At the r²SCAN level, a Si vacancy near the Si2N2O/Si(001) interface (4-fold Si-coordinated site in Si, 5.2 Å away from interface 1, EF = EV(Si), μ from elemental Si) (remark: one site in one model; a nearby site is lower; a lower state of another sort isn't counted; not checked against measurements) shows a defect formation energy E_f for q = +1 of 3.45 eV, a defect formation energy E_f for q = -1 of 3.83 eV and a defect formation energy E_f for q = -2 of 4.74 eV.

According to HSE, B on C's site near the interface of SiO2 on the polar faces of 4H-SiC (1.3 Å into the 4H-SiC from interface 1, the Si face, (0001), of 4H-SiC against SiO2, at a site bonded to 4 Si, Fermi level at the VBM of 4H-SiC, against α-rhombohedral B and graphite) (remark: one site in one model; includes a wider rearrangement of the stack; not checked against measurements) has a defect formation energy E_f for q = +1 of 3.32 eV.

According to r2SCAN+rVV10//rev-vdW-DF2, CH3CCHC(CH3)O on η2-CuAl(001) with mixed Al/Cu termination (cell axes ordered b < c < a) (remark: the same calculation in rev-vdW-DF2 missed its lab check) has a reaction energy to form it from the gases CH4, H2O and H2 of 4.28 eV.

At the optB88-vdW//rev-vdW-DF2 level, CH2CHCCH2 adsorbed on Rh(211) already carrying 5.6 O adatoms per square nanometre (slab area 1.07 × 10⁻¹⁴ cm² per cell) (remark: the same calculation in rev-vdW-DF2 missed its lab check on clean surfaces; the layer rearranges into a higher form than its reference, and a lower one may exist; the search may have missed a lower arrangement of the layer) shows an energy of formation from CH4(g) and H2(g) of 3.60 eV and a change in adsorption energy relative to the clean surface (positive = weaker binding) of 0.60 eV.

At the HSE level, V_Ga near the interface of Si3N4 on polar Al0.25Ga0.75N surfaces (0.7 Å into the Al0.25Ga0.75N from interface 1, the metal face, (0001), of Al0.25Ga0.75N against Si3N4, at a site bonded to 4 N, Fermi level at the VBM of Al0.25Ga0.75N, against α-Ga) (remark: one site in one model; includes a wider rearrangement of the stack; a hybrid's energy for a metal is a doubtful reference; not checked against measurements) shows a defect formation energy E_f for q = +2 of 4.21 eV and a defect formation energy E_f for q = +1 of 4.94 eV.

According to RPBE//rev-vdW-DF2, CHOH adsorbed on Ru(0001) precovered with 1.3 chd per nm² (1.59 nm² cell, chd: 1,3-cyclohexadiene) (remark: the same calculation in rev-vdW-DF2 missed its lab check on clean surfaces; an adsorbed state may be short-lived; the search may have missed a lower arrangement of the layer) has a reaction energy to form it from the gases CH4, H2O and H2 of 2.06 eV.

According to HISS, interstitial-type F defect near the boundary of non-crystalline Al2O3 on non-crystalline InGaZnO4 (0.2 Å into the amorphous Al2O3 from interface 1, bonded to 2 Al at charge +1, bonded to 3 Al at charge -1, Fermi level at the VBM of amorphous InGaZnO4, against F2 molecules) (remark: one site in one model; includes a wider rearrangement of the stack; not checked against measurements) has a defect formation energy E_f for q = 0 of -0.71 eV.

According to rev-vdW-DF2, CC(CF3)O(ads) on Ir(100) (remark: this method missed its lab check) has an energy of formation from CH4(g), H2O(g), HF(g) and H2(g) of 4.93 eV.

At the optB88-vdW//rev-vdW-DF2 level, Al(MeCp)Cl adsorbed on Al-terminated D023-ZrAl3(110) (remark: the same calculation in rev-vdW-DF2 missed its lab check) shows a formation energy (reference phases: Al(s), CH4(g), HCl(g), H2(g)) of 3.38 eV.

At the r²SCAN level, interstitial H near the interface of HfO2 on GaN(0001) (5.1 Å into the GaN from interface 2, the N face, (000-1), of GaN against HfO2, bonded to 1 N at charge +1, bonded to 3 Ga at charge -1, Fermi level at the VBM of GaN, against H2 molecules) (remark: one site in one model; not checked against measurements) shows a defect formation energy E_f for q = +1 of -0.66 eV, a defect formation energy E_f for q = 0 of 2.88 eV and a defect formation energy E_f for q = -1 of 4.18 eV.

At the r²SCAN level, interstitial hydrogen near the interface of an Al2O3 layer on In-terminated InP(001) (0.5 Å into the amorphous Al2O3 from interface 2, the lower cation-terminated (001) face of InP against Al2O3, bonded to 1 O at charge +1, Fermi level at the VBM of InP, against H2 molecules) (remark: one site in one model; includes a wider rearrangement of the stack; not checked against measurements) shows a defect formation energy E_f for q = +1 of -1.55 eV.

According to r²SCAN, near-interface O vacancy in HfO2/Ge(001) (4.4 Å into the amorphous HfO2 from interface 2, the lower (001) face of Ge against HfO2, at a site bonded to 3 Hf, Fermi level at the VBM of Ge, against O2 molecules) (remark: one site in one model; a lower structure may be missing; not checked against measurements) has a defect formation energy E_f for q = +2 of 3.34 eV.